First-principles data

crystal; system; functional; nitrogen-14 hyperfine interaction tensor eigenvalue closest to zero [MHz]; nitrogen-14 hyperfine interaction tensor eigenvalue with the middle absolute value [MHz]; largest-magnitude principal value of the ¹⁴N hyperfine tensor [MHz]; part of the ¹⁴N hyperfine constant a_iso due to core-electron spin polarization [MHz]
w-aluminium nitride; Li–Ga defect pair (Li_{Al}–Ga_{Al}), charge +1, spin 3/2, about Cs symmetry, nucleus: N with 3 Al at 1.89 to 1.92 Å and 1 Li at 2.09 Å, with the most spin, mean of 2 alike; HSE06; -4.99; -5.05; 28.6; -11.2